First-principles data

According to PBEsol+SOC, a (001) film of Sc2N (about 7 Å thick, with Ti for the outermost Sc) has an average DOS within approximately ±0.2 eV of the Fermi level of 1.058 states/eV per atom, a maximum site-projected spin moment of 0.368 μ_B and a maximum absolute m_orb over all atomic sites of 0.005 μ_B.
At the hybrid DFT (HSE06) level, VPd5 in Cmmm shows an average DOS within approximately ±0.2 eV of the Fermi level of 0.508 states/eV per atom, a spin polarisation in the vicinity of the Fermi level of 25.24 % and a maximum site-projected spin moment of 1.954 μ_B.